Simulation summary

crystal; space group; system; functional; remark; result
gas-phase dissociative electron attachment e⁻ + Mo(NtBu)2 → Mo(NtBu) + NtBu⁻; -; -; PBE0-D3(BJ)//ωB97X-D3(BJ); "not checked against measurements; a ground state's spin is unsure"; thermochemical threshold at 0 K 4.59 eV
c-Si; -; Cᵢ–Cᵢ pair, charge -1, C2h symmetry, local vibrational mode: the highest of 5, shared by the defect's C and C; r2SCAN; -; "wave number within the harmonic approximation 1150 cm⁻¹; harmonic frequency calculated in the 64-atom host supercell with one k-point 1166 cm⁻¹; harmonic vibrational frequency with carbon-13 substituted for both of the defect's carbon-12 atoms 1110 cm⁻¹; ω_harm (²⁸Si → ³⁰Si at one Si 1.76 Å from defect C) 1147 cm⁻¹"
amorphous In-Ga oxide (In:Ga = 2:1); -; "O atom (neighbours Ga at 1.95 Å (which has 5 O), Ga at 2.11 Å (4 O), In at 2.15 Å (5 O), In at 2.22 Å (5 O); 2.49 Å from the defect) at an O vacancy holding two H (charge 0; as two H on metals; the missing O was bonded to 3 In and 1 Ga; nearest metals Ga at 1.9 Å, In at 2.2 Å, In at 2.3 Å, In at 2.5 Å and In at 3.4 Å)"; r2SCAN; "not checked against measurements; a learned potential made the glass; with the core hole its sign may differ"; "initial-state contribution to the O 1s binding energy shift from the average over O atoms in the defect-free film 0.27 eV; initial-state O 1s core-level binding energy shift relative to the same atom in the defect-free structure 0.21 eV"
sapphire (Al₂O₃); -; V_O–Hᵢ pair, charge 0, spin 1/2, about C1 symmetry, nucleus: O with 4 Al at 1.82 to 2.00 Å, 4.52 Å from the atom with the most spin; r²SCAN on HSE06 geometries; this charge is never the stable one; "C_Q(¹⁷O) 2.00 MHz; site spin magnetisation (Voronoi-cell integration) 0.030 electrons"
gaseous Ru(EtCp)Me⁻; -; doublet, anion of: (ethylcyclopentadienyl)(methyl)ruthenium; ωB97X-D3(BJ); a ground state's spin is unsure; energy of zero-point vibrations 4.739 eV
gas-phase reaction e + SnS₂ → SnS + S⁺ + 2e; -; -; PBE0-D3(BJ)//ωB97X-D3(BJ); not checked against measurements; thermochemical threshold at 0 K 12.85 eV
α-cristobalite SiO₂(101) surface with 4.9 single silanol groups per nm²; -; "Zr atom (in C12H34N4Zr; bonded to 4 N, and to O of the surface) of reacted Zr(NEtMe)4 (turned into C12H34N4Zr (with H2 from the slab, on O)), adsorbed at an areal density of 0.61/nm²"; r²SCAN ΔSCF on r²SCAN+rVV10 geometries; "not checked against measurements; other products may be lower; less sure for a transition metal in a compound"; "core-level Zr 3d5/2 binding-energy shift (relative to Zr bonded to 4 N in gaseous Zr(NEtMe)4) 1.75 eV; initial-state part of the Zr 3d5/2 shift (relative to Zr bonded to 4 N in gaseous Zr(NEtMe)4) 2.13 eV; final-state (screening) part of the Zr 3d5/2 shift (relative to Zr bonded to 4 N in gaseous Zr(NEtMe)4) -0.38 eV"
scission of surface-bound CH₃NC(CH₃)(O)NCH₃ into surface-bound CH₃NC(CH₃)O and CH₃N on Rh(111); -; -; harmonic transition-state theory on rev-vdW-DF2; this method missed its lab check on barriers; "base-10 logarithm of the forward reaction rate constant in s⁻¹ at 200 °C 11.3; base-10 logarithm of the forward reaction rate constant in s⁻¹ at 300 °C 11.7; base-10 logarithm of the forward reaction rate constant in s⁻¹ at 400 °C 12.1; base-10 logarithm of the per-site reverse rate constant in s⁻¹ at 300 °C and unit coverages -5.5"
gas-phase dissociative electron attachment e⁻ + Bi(vinyl)3 → Bi(vinyl)2 + C2H3⁻; -; -; r²SCAN-D4//ωB97X-D3(BJ); not checked against measurements; thermochemical threshold at 0 K 1.66 eV
gas-phase ion-pair formation e⁻ + AlMe2(AsH3) → AlMe2⁻ + AsH3⁺ + e⁻; -; -; ωB97M-V//ωB97X-D3(BJ); not checked against measurements; thermochemical threshold at 0 K 9.02 eV
gas-phase dissociative electron attachment e⁻ + GaH3(NMe3) → GaH2(NMe3) + H⁻; -; -; CCSD(T)//ωB97X-D3(BJ); not checked against measurements; thermochemical threshold at 0 K 2.87 eV
single gas-phase pair of neutral Rb and Pt atoms; -; CM-frame energies, classical scattering off the repulsive wall of the lowest electronic state found; scalar-relativistic LDA; not checked against measurements; "diffusion cross section at 100 eV 4.94 Å²; diffusion cross section at 300 eV 3.28 Å²; diffusion cross section at 1000 eV 1.90 Å²; diffusion cross section at 3000 eV 1.05 Å²"
C; Fd-3m; Pt on C's site; DD-RSH-CAM; "spin-orbit coupling matters here, and is left out; less sure for a partly filled d or f shell"; "(+2/+1) CTL above the VBM 1.42 eV; (+2/+1) CTL below the CBM 4.13 eV; (+1/0) CTL above the VBM 2.64 eV; (+1/0) CTL below the CBM 2.91 eV"
gaseous VBr3; -; name: vanadium tribromide; B2GP-PLYP-D3(BJ)//ωB97X-D3(BJ); "the singlet is spin-contaminated, so the true gap is probably about twice this; an electronic state is unsure"; ΔE(triplet → singlet) excluding zero-point energy 0.32 eV
the gas-phase dissociative ionization e⁻ + TaCl4 → TaCl3 + Cl⁺ + 2 e⁻; -; -; r²SCAN-D4//ωB97X-D3(BJ); "not checked against measurements; a ground state's spin is unsure"; thermochemical threshold at 0 K 17.47 eV
gaseous WH6; -; name: tungsten hexahydride; ωB97X-D3(BJ); -; "net Hirshfeld charge on the W atom 0.44 e; Hirshfeld q_min(H) -0.10 e; maximum Hirshfeld partial charge among the H atoms -0.05 e"
otherwise clean Si(001)-2×1, with one P atom in the nearest like top site that isn't bonded to the site; -; "reaction SiH2* → SiH* + H* (decomposition of an adsorbed fragment; the group's H moves to a surface Si atom that is bonded to its site) bridging neighbouring atoms of two dimers in one row (Si and Si), 2.36 nm² cell"; r²SCAN+rVV10; -; "d(H–Si) at the TS (bond formed) 1.70 angstrom; TS bond length of the Si–H bond that is cleaved 1.87 angstrom; lower limit of the transition-state imaginary frequency 804 cm⁻¹"
Ge(100)-(2×1), with one H on each dimer atom; -; reaction Ge-H* + Ge2H6 → Ge-GeH2(GeH3)* + H2, 1.28 nm² cell; rev-vdW-DF2//r²SCAN+rVV10; not checked against measurements; "E(adsorbed products) − E(separated reactants) -0.68 eV; energy of the separated products relative to the separated reactants -0.65 eV; reaction energy for desorption of the gaseous product 0.03 eV"
m-HfO₂; -; La_Hf–V_O pair, charge +2, spin 1/2, on the O site with 3 Hf at a mean 2.08 Å, about C1 symmetry, nucleus: Hf with 7 O at 2.03 to 2.59 Å, 2.59 Å from the atom with the most spin; HSE06; -; "site spin magnetisation (Voronoi-cell integration) -0.003 electrons; integrated d spin density inside the atomic PAW sphere -0.003 electrons"
HfZrO₄; Pc; point defect Nᵢ, polar orthorhombic phase, Hf and Zr in alternate (001) planes, charge +2, spin 1/2, about C1 symmetry, nucleus: Zr with 6 O at 2.06 to 2.25 Å and 1 N at 2.16 Å, 2.16 Å from the atom with the most spin; DD-PBE0 on HSE06 geometries; -; "⁹¹Zr quadrupole coupling constant C_Q -40.0 MHz; site spin magnetisation (Voronoi-cell integration) -0.003 electrons"
gas-phase reaction MgI → Mg + I; -; -; a collision-limit estimate on PBE0-D3(BJ); not checked against measurements; "log10 of an upper bound on the high-pressure rate constant in s⁻¹ at 200 °C -8.0; log10 of an upper bound on the high-pressure rate constant in s⁻¹ at 300 °C -4.2; log10 of an upper bound on the high-pressure rate constant in s⁻¹ at 400 °C -1.5"
reduced-density amorphous InGaZnO₄ (ρ = 5.24 g cm⁻³); -; "In atom (bonded to 5 O; 3.31 Å from the defect) at an O vacancy holding one H (charge +1; as H on metal; the missing O was bonded to 2 Ga and 1 Zn; nearest metals Ga at 1.9 Å, Zn at 2.7 Å, Ga at 3.1 Å, Zn at 3.2 Å and Ga at 3.3 Å)"; r2SCAN; "not checked against measurements; a learned potential made the glass; without the cell's charged background, about 0.2 eV higher per unit of positive charge; with the core hole its sign may differ"; "initial-state contribution to the In 1s binding energy shift from the average over In atoms in the defect-free film 0.73 eV; initial-state In 1s core-level binding energy shift relative to the same atom in the defect-free structure 0.06 eV"
amorphous phase of In-Ga-Zn-O with 1:1:2 cation stoichiometry; -; "O atom (bonded to 1 In, 1 Ga and 2 Zn; 3.11 Å from the defect) at interstitial H (charge -1; as H on metal; nearest metals Ga at 1.6 Å, Ga at 2.4 Å, In at 2.4 Å, Zn at 2.5 Å and Zn at 3.2 Å)"; HSE06 on r²SCAN geometries; "such values missed their lab check; a learned potential made the glass; usually not the lowest form at this charge"; NQCC C_Q for ¹⁷O 3.81 MHz
N₂H₄* dissociation to 2 NH₂* on the Ru(0001) surface covered with 9.8 NH per nm²; -; slab area 1.02 × 10⁻¹⁴ cm² per cell; r²SCAN+rVV10//rev-vdW-DF2; "the same calculation in rev-vdW-DF2 missed its lab check on clean surfaces' barriers; the layer rearranges into a higher form than its reference, and a lower one may exist; the barrier may be too high, as the path starts above the reactants' lowest state"; "transition-state energy relative to the adsorbed reactant 0.62 eV; transition-state energy relative to the separately adsorbed products 1.84 eV"
gas-phase dissociative electron attachment e⁻ + GaMe2(OSiH3) → GaMe(OSiH3) + CH3⁻; -; -; r²SCAN-D4//ωB97X-D3(BJ); not checked against measurements; thermochemical threshold at 0 K 3.06 eV
NbSi₂; P6₂22; 0.2 at.% Nb-rich; r²SCAN + transition-state theory with r²SCAN vibrations; "this method missed its lab check on diffusion in compounds; a lower path may exist"; "E_a(D_f.u., ∥ c, 300 °C) for net transport of whole formula units, non-tracer 2.16 eV; log10 D_c of whole formula units (D_c in cm²/s, net transport along c, not tracer) at 100 °C -31.9; log10 D_c of whole formula units (D_c in cm²/s, net transport along c, not tracer) at 300 °C -21.7; log10 D_c of whole formula units (D_c in cm²/s, net transport along c, not tracer) at 400 °C -18.9; pre-exponential term of the formula-unit diffusion coefficient for net transport in the c direction (not a tracer diffusivity) 0.002 cm²/s; diffusional activation volume, net transport of stoichiometric formula units rather than tracer, c direction 0.76 atomic volumes"
otherwise H-covered Si(001)-2×1, with one As atom in the nearest like top site that isn't bonded to the site; -; reaction SiH2Cl2(g) → SiH2Cl* + Cl* (dissociative adsorption) at the two atoms of one dimer (bare Si and bare Si), no H on As, 2.36 nm² cell; transition-state theory on r²SCAN+rVV10; this method missed its lab check on barriers; "log10(k/s⁻¹) from the adsorbed state at 800 °C 11.5; log10(k/s⁻¹) from the adsorbed state at 1000 °C 11.6"
a-Si₃N₄ surface bearing 4.3 NH₂ groups and 4.3 NH groups per nm²; -; "reaction N-H* + HfCp(NMe2)3 → N-Hf(C5H5)(NMe2)2* + HNMe2 (HfCp(NMe2)3 = (cyclopentadienyl)tris(dimethylamido)hafnium) at a full inhibitor layer of 1,2,4-triazole (bound by triazole + NH2* → C2H2N3* + NH3; 3.4 per nm²), less one molecule per cell,, 1.16 nm² of surface per supercell"; rev-vdW-DF2//r²SCAN+rVV10; "not checked against measurements; its edge-sharing tetrahedra may be unusually reactive; one patch of a glass that a learned potential made; the slab has a lower form"; "E(adsorbed products) − E(separated reactants) 0.42 eV; energy of the separated products relative to the separated reactants 0.24 eV"
S occupying Al sites at the coincidence-lattice interface of IrAl(110) against Ta-terminated TaN(0001) (WC structure); -; most stable site, solute coverage 1 atom per 1.14 nm², 9:16 coincidence cell, 5.9° rotation, TaN strained -0.4% and -4.2%; r2SCAN; an idealized interface, with no sites tried inside the TaN; "smallest S-Ir spacing around the S solute 2.28 angstrom; smallest S-Ta spacing around the S solute 2.33 angstrom; smallest S-Al spacing around the S solute 2.83 angstrom; Voronoi atomic volume of segregated S 15.3 Å³"
Si₀.₅Ge₀.₅(100) 2×1 with a single F bonded to each dimer atom; -; etch step (*Si)2(*SiF)GeF → the surface without it + GeF2(g) (GeF2 leaving, with its neighbour's F), Ge site with initial d(Ge–F) = 1.74 Å and d(Ge–Si) = 2.40, 2.41, 2.46 Å, 1.22 nm² supercell; RPBE//r²SCAN+rVV10; "not checked against measurements; one random arrangement of the alloy"; reaction energy to separated products at the most favourable site found 3.44 eV
bare TiN(100) surface; -; "reaction Ru(chd)(CO)3 → C9H7O3Ru* + H* (by C-H scission, on the surface's metal atoms; Ru(chd)(CO)3 = tricarbonyl(1,3-cyclohexadiene)ruthenium) at a full inhibitor layer of butylphosphonic acid (bound by BuPO3H2 → PC4H10O3* + ½ H2; 5.6 per nm²), supercell area 1.78 nm², p_gas = 10 Pa"; transition-state theory on r²SCAN+rVV10; "not checked against measurements; a surface atom is drawn up, over an unknown barrier; from a constrained structure, not a true saddle; its electronic state is in doubt; the final products' energy is unknown; with estimated vibrations"; "log10 of the net rate per site in s⁻¹ at 150 °C, ignoring competing reactions -112.1; log10 of the net rate per site in s⁻¹ at 250 °C, ignoring competing reactions -91.0; log10 of the net rate per site in s⁻¹ at 350 °C, ignoring competing reactions -76.7"
WOCl₄ + SiH₂Cl₂ → WH(O)Cl₃ + SiHCl₃ ligand-exchange transition state in the gas phase; -; singlet pathway; ωB97X-D3(BJ); -; "distance between the W and Cl atoms of the bond being broken 2.61 angstrom; order of the breaking tungsten-chlorine bond from Mayer analysis 0.44; distance between the Si and H atoms of the bond being broken 1.67 angstrom; order of the breaking silicon-hydrogen bond from Mayer analysis 0.43; d(W–H) of the forming bond 1.80 angstrom; W–H Mayer bond order (forming bond) 0.47"